We ran r²SCAN+rVV10 on rescaled r²SCAN geometries on C at a vacancy trap on the Ti sublattice of NTi2 (P42/mnm) (C next to 6 Ti and 1 N) (remark: not checked against measurements; the lowest interstitial has a host atom off its site, which may take a high barrier to reach; in the undisturbed crystal it would dissolve less, bind to vacancies much more strongly and perhaps move faster) and found that its ZPE-uncorrected E_bind(C_i–vacancy) with attraction taken as positive is 0.16 eV and its energy released when the vacancy captures an interstitial C atom (positive if exothermic, with r²SCAN zero-point correction) is 0.16 eV. When C at a vacancy trap on the Ti sublattice of Si2Ti (Fddd) (C next to 4 Si) is calculated with r²SCAN+rVV10 on rescaled r²SCAN geometries (remark: not checked against measurements), the ZPE-uncorrected E_bind(C_i–vacancy) with attraction taken as positive is 0.61 eV and the energy released when the vacancy captures an interstitial C atom (positive if exothermic, with r²SCAN zero-point correction) is 0.60 eV. When C trapped at a vacancy of Ni in Ni3Al (Pm-3m) (C next to 5 Ni) is calculated with r²SCAN+rVV10 on rescaled r²SCAN geometries (remark: not checked against measurements; run without spin, though r2SCAN would give the crystal moments), the ZPE-uncorrected E_bind(C_i–vacancy) with attraction taken as positive is 0.20 eV and the energy released when the vacancy captures an interstitial C atom (positive if exothermic, with r²SCAN zero-point correction) is 0.21 eV. When C at a vacancy trap on the Al sublattice of Al2Cu (I4/mcm) (C next to 4 Al) is calculated with r²SCAN+rVV10 on rescaled r²SCAN geometries (remark: not checked against measurements), the ZPE-uncorrected E_bind(C_i–vacancy) with attraction taken as positive is 0.24 eV and the energy released when the vacancy captures an interstitial C atom (positive if exothermic, with r²SCAN zero-point correction) is 0.24 eV. We ran r²SCAN+rVV10 on rescaled r²SCAN geometries on C at a vacancy trap on the Ir sublattice of IrSi (Pnma) (C next to 3 Si and 1 Ir) (remark: not checked against measurements) and found that its ZPE-uncorrected E_bind(C_i–vacancy) with attraction taken as positive is 0.56 eV and its energy released when the vacancy captures an interstitial C atom (positive if exothermic, with r²SCAN zero-point correction) is 0.55 eV. When C at a vacancy trap site in Rh (Fm-3m) (C next to 5 Rh) is calculated with r²SCAN+rVV10 on rescaled r²SCAN geometries (remark: not checked against measurements), the ZPE-uncorrected E_bind(C_i–vacancy) with attraction taken as positive is 0.55 eV and the energy released when the vacancy captures an interstitial C atom (positive if exothermic, with r²SCAN zero-point correction) is 0.55 eV. We ran r²SCAN+rVV10 on rescaled r²SCAN geometries on C at a vacancy trap on the N sublattice of NTa (P-6m2) (C next to 6 Ta) (remark: not checked against measurements) and found that its ZPE-uncorrected E_bind(C_i–vacancy) with attraction taken as positive is 9.73 eV and its energy released when the vacancy captures an interstitial C atom (positive if exothermic, with r²SCAN zero-point correction) is 9.76 eV. We ran RPBE on rescaled r²SCAN geometries on C at a vacancy trap on the Rh sublattice of AlRh (Pm-3m) (C next to 4 Al and 1 Rh) (remark: not checked against measurements) and found that its ZPE-uncorrected E_bind(C_i–vacancy) with attraction taken as positive is 1.15 eV and its energy released when the vacancy captures an interstitial C atom (positive if exothermic, with r²SCAN zero-point correction) is 1.16 eV. When C at a vacancy trap site in W (Im-3m) (C next to 5 W) is calculated with r2SCAN (remark: not checked against measurements), the ZPE-uncorrected E_bind(C_i–vacancy) with attraction taken as positive is 2.09 eV and the vacancy trapping energy of interstitial carbon with zero-point correction (positive when trapping is favorable) is 2.11 eV. When C at a vacancy trap site in Ti (P63/mmc) (C next to 6 Ti) is calculated with PBEsol on rescaled r²SCAN geometries (remark: not checked against measurements; a site further from the vacancy may bind it more), the ZPE-uncorrected E_bind(C_i–vacancy) with attraction taken as positive is -0.02 eV and the energy released when the vacancy captures an interstitial C atom (positive if exothermic, with r²SCAN zero-point correction) is -0.02 eV. We ran PBEsol on rescaled r²SCAN geometries on C at a vacancy trap site in Pt (Fm-3m) (C next to 5 Pt) (remark: not checked against measurements; run without spin, though r2SCAN would give the crystal moments) and found that its ZPE-uncorrected E_bind(C_i–vacancy) with attraction taken as positive is 0.40 eV and its energy released when the vacancy captures an interstitial C atom (positive if exothermic, with r²SCAN zero-point correction) is 0.42 eV. We ran r²SCAN+rVV10 on rescaled r²SCAN geometries on C at a vacancy trap on the Au sublattice of Al2Au (Fm-3m) (C next to 6 Al) (remark: not checked against measurements) and found that its ZPE-uncorrected E_bind(C_i–vacancy) with attraction taken as positive is 2.74 eV and its energy released when the vacancy captures an interstitial C atom (positive if exothermic, with r²SCAN zero-point correction) is 2.79 eV. We ran r²SCAN+rVV10 on rescaled r²SCAN geometries on C at a vacancy trap on the Ru sublattice of RuSi (Pm-3m) (C next to 2 Si and 3 Ru) (remark: not checked against measurements) and found that its ZPE-uncorrected E_bind(C_i–vacancy) with attraction taken as positive is 1.02 eV and its energy released when the vacancy captures an interstitial C atom (positive if exothermic, with r²SCAN zero-point correction) is 1.02 eV. We ran r2SCAN on C at a vacancy trap on the Si sublattice of CoSi (P213) (C next to 7 Co) (remark: not checked against measurements) and found that its ZPE-uncorrected E_bind(C_i–vacancy) with attraction taken as positive is 3.09 eV and its vacancy trapping energy of interstitial carbon with zero-point correction (positive when trapping is favorable) is 3.16 eV. When C at a vacancy trap site in Co (Fm-3m) (ferromagnetic, C next to 5 Co) is calculated with PBEsol on rescaled RPBE geometries (remark: not checked against measurements), the ZPE-uncorrected E_bind(C_i–vacancy) with attraction taken as positive is 0.17 eV and the vacancy trapping energy of interstitial carbon (ZPE from RPBE, positive if trapping is favorable) is 0.18 eV. We ran r²SCAN+rVV10 on rescaled r²SCAN geometries on C at a vacancy trap site in Cu (Fm-3m) (C next to 5 Cu) (remark: not checked against measurements) and found that its ZPE-uncorrected E_bind(C_i–vacancy) with attraction taken as positive is 0.21 eV and its energy released when the vacancy captures an interstitial C atom (positive if exothermic, with r²SCAN zero-point correction) is 0.24 eV. We ran PBEsol on rescaled r²SCAN geometries on C at a vacancy trap on the Si sublattice of Ni3Si (Pm-3m) (C next to 4 Ni) (remark: not checked against measurements) and found that its ZPE-uncorrected E_bind(C_i–vacancy) with attraction taken as positive is 0.82 eV and its energy released when the vacancy captures an interstitial C atom (positive if exothermic, with r²SCAN zero-point correction) is 0.87 eV. We ran r2SCAN on C trapped at a vacancy in Ru (P63/mmc) (C next to 5 Ru) (remark: not checked against measurements) and found that its ZPE-uncorrected E_bind(C_i–vacancy) with attraction taken as positive is 0.95 eV and its vacancy trapping energy of interstitial carbon with zero-point correction (positive when trapping is favorable) is 0.97 eV.